Calculated properties

| Compound | Space group | Functional | Atomic volume [Å³ per atom] |
|---|---|---|---|
| Ce2MnRuSi2 | P-4m2 | MACE-MPA-0 (machine-learned potential) | 19.6 |